Calculated properties

Q: What does r2SCAN give for In-site-doped InGaZnO4 (R3m, La/(La + In) = 6.25 at.%, N_La = 7.7×10²⁰ cm⁻³) (Ga and Zn on separate crystal planes, periodically arranged neutral dopants, cell fixed to the undoped r2SCAN one, spin-orbit interaction omitted) (remark: not checked against measurements)?
A: The computed forbidden energy gap of the dopant-free host is 1.746 eV and the computed doped-supercell band gap (filled to empty bands, sampled k-points) is 1.833 eV.

Task: estimate the TASK on r2SCAN geometries result for In-site-doped In2O3 (Ia-3) with [Te]/([Te] + [In]) = 3.12% (9.5×10²⁰ cm⁻³) (r2SCAN cell dimensions of the dopant-free crystal, periodic neutral dopants on 6-coordinate sites with O ligands, local point group 3, spin-orbit effects excluded) (remark: not checked against measurements).
Answer: computed forbidden energy gap of the dopant-free host 2.672 eV

Q: What does r2SCAN give for InAlP2 (P-4m2) with a substitutional Ge concentration of 6.8×10²⁰/cm³ (6.25% of Al lattice sites) (ordered alloy, neutral dopants in a periodic supercell, undoped r2SCAN lattice parameters, without SOC) (remark: not checked against measurements)?
A: The computed forbidden energy gap of the dopant-free host is 1.920 eV.

Q: What does HSE06 on r2SCAN geometries give for Si3Ge (P-4m2) with a substitutional Pb concentration of 7.5×10²⁰/cm³ (2.08% of Si lattice sites) (ordered alloy host, neutral dopants in a periodic supercell, site with 2 Si and 2 Ge neighbors, lattice fixed at undoped r2SCAN values, C2v site, without spin-orbit coupling) (remark: not checked against measurements)?
A: The computed forbidden energy gap of the dopant-free host is 0.908 eV.

Q: What does HSE06 on r2SCAN+rVV10 geometries give for 2H-WSe2 (P63/mmc) with Re on 12.5% of the W sites (2.0×10²¹ cm⁻³) (bulk layered crystal, periodic array of neutral dopants, at the undoped r2SCAN+rVV10 lattice, site symmetry mm2, no spin-orbit coupling) (remark: not checked against measurements)?
A: The computed forbidden energy gap of the dopant-free host is 1.496 eV.

Task: estimate the LAK on r2SCAN+rVV10 geometries result for 2H-MoSe2 (P63/mmc) with Ti on 4.17% of the Mo sites (6.7×10²⁰ cm⁻³) (bulk layered crystal, periodic array of neutral dopants, at the undoped r2SCAN+rVV10 lattice, no spin-orbit coupling) (remark: not checked against measurements).
Answer: computed forbidden energy gap of the dopant-free host 1.062 eV

Task: estimate the LAK on r2SCAN geometries result for Zn2SnO4 (P4122) with Ga on 6.25% of the Zn sites (1.5×10²¹ cm⁻³) (periodic array of neutral dopants, site beside 6 O, at the undoped r2SCAN lattice, site symmetry 2, no spin-orbit coupling) (remark: not checked against measurements).
Answer: computed forbidden energy gap of the dopant-free host 2.263 eV

Q: What does r2SCAN give for ZnTe:In (F-43m, N_In = 5.6×10²⁰ cm⁻³, 3.12% of Zn sites) (neutral dopant repeated periodically, cell clamped at the dopant-free r2SCAN+rVV10 lattice, SO coupling ignored) (remark: not checked against measurements)?
A: The computed forbidden energy gap of the dopant-free host is 1.862 eV.

Task: estimate the LAK on r2SCAN geometries result for Ga_Zn-doped MgZnO2 (Pmc21) at 6.25% site fraction, 1.3×10²¹ Ga/cm³ (ordered alloy, neutral dopants in a periodic supercell, undoped r2SCAN lattice parameters, without SOC) (remark: not checked against measurements).
Answer: computed forbidden energy gap of the dopant-free host 2.852 eV

Task: estimate the LAK on r2SCAN geometries result for diamond (space group Fd-3m) doped with 3.12 at.% substitutional arsenic on carbon sites (5.5×10²¹ atoms/cm³) (neutral dopants in a periodic supercell, undoped r2SCAN lattice parameters, without SOC) (remark: not checked against measurements).
Answer: computed forbidden energy gap of the dopant-free host 4.751 eV

Task: estimate the HSE06 on r2SCAN geometries result for diamond (Fd-3m) with Ga on 1.56% of the C sites (2.8×10²¹ cm⁻³) (periodic array of neutral dopants, at the undoped r2SCAN lattice, no spin-orbit coupling) (remark: not checked against measurements).
Answer: computed forbidden energy gap of the dopant-free host 5.295 eV

Q: What does TASK on r2SCAN+rVV10 geometries give for 2H-MoTe2 (P63/mmc) substitutionally doped with vanadium to 5.4×10²⁰ cm⁻³ (4.17% of the molybdenum sites) (layered bulk crystal, periodic neutral dopants, pristine r2SCAN+rVV10 cell, no SOC) (remark: not checked against measurements)?
A: The computed forbidden energy gap of the dopant-free host is 1.085 eV.

Q: What does TASK on r2SCAN geometries give for In-site-doped InGaZnO4 (R3m, Lu/(Lu + In) = 6.25 at.%, N_Lu = 7.7×10²⁰ cm⁻³) (Ga and Zn on separate crystal planes, periodically arranged neutral dopants, cell fixed to the undoped r2SCAN one, spin-orbit interaction omitted) (remark: not checked against measurements)?
A: The computed forbidden energy gap of the dopant-free host is 2.672 eV and the computed doped-supercell band gap (filled to empty bands, sampled k-points) is 2.741 eV.